Crystal & Space group & Theory & Remark & Result \\
\hline
monoclinic Ca8Zn2Ga & C2/m & r2SCAN & - & electric field gradient (EFG) Vzz at zinc nuclei -2.40 ×10²¹ V/m²; EFG asymmetry parameter η at the Zn site 0.41; absolute value of the nuclear quadrupole coupling constant of zinc 7.09 MHz; highest-frequency Zn NQR line 2.06 MHz; electric field gradient (EFG) Vzz at gallium nuclei 2.98 ×10²¹ V/m²; EFG asymmetry parameter η at the Ga site 0.56 \\
Chevrel-phase KMo6S8 & - & HSE06 & - & maximum magnitude of the atomic-sphere moment μ(Mo) 0.27 Bohr magnetons \\
Ba3Sb2O6 & C2/m & r2SCAN & - & conduction-band density-of-states effective mass 0.42 m_e; electron effective density of states (Nc) at 300 K 6.8e+18 cm^-3; splitting between the lowest and second-lowest conduction bands 0.45 eV; mh* 0.56 m_e; valence band DOS mass 0.84 m_e; effective density of states in the valence band at 300 K 1.9e+19 cm^-3 \\
monoclinic RhIBr2 & C2/m & r²SCAN+rVV10 & - & shortest Rh–Br bond length 2.49 Å; shortest Rh–I bond length 2.63 Å \\
Ba3Bi2O & Cmcm & r²SCAN+rVV10 & - & DOS at the Fermi level (SOC included) 0.22 per eV per atom \\
rhombohedral Co5RhO8 & R-3m & r²SCAN+U & - & bulk-to-shear modulus ratio 2.56; compressional wave velocity 7.07 km/s; S-wave velocity VS 3.58 km/s; mean acoustic wave velocity 4.01 km/s; θ_Debye 558 K; lower limit of lattice thermal conductivity 1.7 W/m-K \\
tetragonal FePt12Cu3 & P4/mmm & r2SCAN & - & absolute value of the spin moment μS at the Fe site (SOC included) 3.54 Bohr magnetons; net spin magnetic moment including spin–orbit interaction 4.61 μB per formula unit \\
wadeite-type Rb2TiSi3O9 & - & r²SCAN shifted to the HSE06 gap & - & ordinary refractive index at 589 nm 1.72; index of refraction along c at a wavelength of 589 nm 1.77 \\
rhombohedral Ta2Nb5Co6 & R-3m & r2SCAN & With all its spins parallel, the crystal lies 9.4 meV per spin above this order in r2SCAN, which is far less than in the model. So its spins don't follow the model, and none of these values can be relied on & Weiss temperature -198 K \\
orthorhombic K2NaCdCl5 & Cmc21 & r²SCAN+rVV10 & - & K 3p PDOS per atom integrated over occupied states 6.0; VBM-referenced center of mass of the occupied K 3p partial DOS -11.08 eV; Cd 4d PDOS per atom integrated over occupied states 10; VBM-referenced center of mass of the occupied Cd 4d partial DOS -6.44 eV; Cl 3p PDOS per atom integrated over occupied states 5.7; VBM-referenced center of mass of the occupied Cl 3p partial DOS -0.99 eV \\
cubic Ca3Co4P4 & I-43m & r2SCAN & - & optical dielectric constant (real part, 633 nm) 3.0; imaginary part of the dielectric constant at a wavelength of 633 nm 16 \\
trigonal Ba3PaTi2O9 & P-3m1 & r2SCAN & - & absolute value of the spin moment μS at the Ti site (SOC included) 0.34 Bohr magnetons; net spin magnetic moment including spin–orbit interaction 0.99 μB per formula unit \\
monoclinic VFe2Pd8 & C2/m & r2SCAN & - & electronic DOS at the Fermi energy 0.62 per eV per atom \\
tetragonal TiCuAs2 & P4/nmm & r2SCAN & - & E_f -0.45 eV atom⁻¹ \\
RbAmGeS4 & P21 & r²SCAN+rVV10 & - & shortest Ge–S bond length 2.19 Å; shortest Am–S bond length 2.83 Å; shortest Rb–S bond length 3.30 Å \\
orthorhombic Sr2Pt4Zn5 & Fmmm & r2SCAN & - & shortest Pt–Zn bond length 2.50 Å; shortest Sr–Pt bond length 3.20 Å \\